DFT results

According to HSE06, of the electrons alone, at long wavelengths, BaSrZnWO6 [F-43m] has a birefringence δ of 0.000 and a real part of the refractive index of 2.051. At the HSE06, of the electrons alone, at long wavelengths level, ZnMoO4 [P-1] shows a birefringence δ of 0.054 and a real part of the refractive index of 1.802. According to HSE06, on the structure from r2SCAN+U, of the electrons alone, at long wavelengths, double perovskite NiMnSc₂O₆ has a birefringence δ of 0.076 and a real part of the refractive index of 2.354. At the r2SCAN, of the electrons alone, at long wavelengths level, CuZn₂AlTe₄ [I4̄, no. 82] shows a birefringence δ of 0.016 and a real part of the refractive index of 2.865.